DFT results

ZrTa$_{2}$O$_{7}$ in Pnna; r²SCAN; theoretical bandgap energy: 3.46 eV
Sc$_{3}$As in Cmcm; r²SCAN; shear elastic modulus: 49 GPa; elastic modulus (E): 122 GPa
Cs$_{3}$Cu$_{2}$AlMo$_{4}$O$_{16}$ in I-42d; r2SCAN+U; bulk modulus B: 24 GPa
Zr$_{2}$O$_{3}$Se in P2$_{1}$, (120) facet; r²SCAN; γ$_{surf}$: 0.94 J/m2